FeRh2Al8 (Immm), (001) surface, 16.0 Å film; PBEsol (remark: not the ground state); electronic density of states near the Fermi level (within about 0.2 eV): 0.287 states/eV per atom; spin polarisation of the electronic states near the Fermi level: 11.02 %; maximum site-projected spin moment: 0.837 Bohr magnetons
Ti2RuNiGe2 (Pmn21), (110) surface, 9.7 Å film; PBEsol; electronic density of states near the Fermi level (within about 0.2 eV): 0.734 states/eV per atom
half-Heusler YbPtSb (110) surface, 4.6 Å slab; SOGGA; electronic density of states near the Fermi level (within about 0.2 eV): 0.709 states/eV per atom
K2AlF6, thin (10-10)-oriented layer, film thickness ~10 Å, plane indexed on the ordered lattice, Na replacing the outermost K atoms; PBEsol; electronic density of states near the Fermi level (within about 0.2 eV): 1.389 states/eV per atom
Pt2CuAl (I4/mmm), (100) surface, 9.9 Å film; PBEsol; electronic density of states near the Fermi level (within about 0.2 eV): 0.372 states/eV per atom
BaIrRhP2 (I-4m2), (100) surface, 7.8 Å film; r2SCAN; electronic density of states near the Fermi level (within about 0.2 eV): 0.291 states/eV per atom
Ag3Cu7 (P4/mmm, tetragonal); HSE12s; electronic density of states near the Fermi level (within about 0.2 eV): 0.246 states/eV per atom
CuSe2 (10-10) surface (P63/mmc, hexagonal), 9.8 Å slab; r²SCAN+rVV10; electronic density of states near the Fermi level (within about 0.2 eV): 0.538 states/eV per atom
SrPdIn (001) surface (Pnma, orthorhombic), 8.5 Å slab; HSE06; electronic density of states near the Fermi level (within about 0.2 eV): 0.557 states/eV per atom
B19 WIr (110) surface (Pmma, orthorhombic), 10.5 Å slab; LDA; electronic density of states near the Fermi level (within about 0.2 eV): 0.831 states/eV per atom
Ba2Mg3Pt2 (110) surface (C2/m, monoclinic), 8.0 Å slab; BEEF-vdW; electronic density of states near the Fermi level (within about 0.2 eV): 0.494 states/eV per atom
Nb2Mo3S7Se3 (Cm, monoclinic), 2D sheet, 2-layer; r²SCAN+D3(BJ); electronic density of states near the Fermi level (within about 0.2 eV): 0.252 states/eV per atom